DFT results

Crystal; Symmetry; Case; Theory; Remark; Substitution energy [eV]
orthorhombic perovskite SrHfO3; Pnma, No. 62; point defect Y(Sr), on 1 of 8 sublattice sites; rev-vdW-DF2; doubtful: it includes the strain energy of another functional's geometry; 1.31
CaCo2SiGe; I4mm; Zn substituting for Si, 1 in 5; SCAN+rVV10; doubtful: it includes the strain energy of another functional's geometry; 1.73
Hf6CuGa2; P-62m; Ge substituting for Ga, 1 in 6; r²SCAN+SOC; doubtful: it includes the strain energy of another functional's geometry; -0.50
ZrAgZn2; P4/mmm, No. 123; point defect Al(Zn), on 1 of 16 sublattice sites; r²SCAN+SOC; -; -0.34
LiNb3O8; P21/m, No. 11; point defect Zn(Li), on 1 of 4 sublattice sites; DFT-HSE06; doubtful: it includes the strain energy of another functional's geometry; 2.64
La2Pd3CuAl4; P-4m2; Li substituting for Cu, 1 in 4; BEEF-vdW; doubtful: it includes the strain energy of another functional's geometry; 0.33
MgZnSnO4; Cm, No. 8; point defect S(O) (site 5 of 6), on 1 of 16 sublattice sites; DFT (LDA); doubtful: it includes the strain energy of another functional's geometry; 3.43
Ba3NF3; P21/m; Se substituting for N, 1 in 4; DFT (LDA); doubtful: it includes the strain energy of another functional's geometry; -0.97
SnSiTe3; P-1; Sb substituting for Sn, 1 in 6; DFT-HSE06; doubtful: it includes the strain energy of another functional's geometry; 0.67
Ge3N4; P31c, No. 159; point defect Zn(Ge) (site 1 of 2), on 1 of 12 sublattice sites; DFT-r2SCAN; -; 3.76
Cu2CdGeTe4; I-42m; In substituting for Cd, 1 in 5; DFT-HSE06; doubtful: it includes the strain energy of another functional's geometry; 0.58
SiSn; Pm, No. 6; point defect Bi(Sn) (site 3 of 6), on 1 of 12 sublattice sites; vdW-DF2; doubtful; 0.42
Zr6BiSb; Pm-3; Ag substituting for Bi, 1 in 4; DFT (LDA); doubtful: it includes the strain energy of another functional's geometry; 0.82
cinnabar-type HgSe; -; point defect C(Se), on 1 of 12 sublattice sites; SevenNet-l3i5+D3(BJ) (machine-learned potential); -; 4.25
YV6Sn6; P6/mmm, No. 191; point defect Ga(Sn) (6-fold site), on 1 of 18 sublattice sites; DFT-PBEsol; -; -0.04
GaAl3Sb4; P3m1, No. 156; point defect Si(Ga), on 1 of 4 sublattice sites; PET-OMAD-S (machine-learned potential); -; 0.77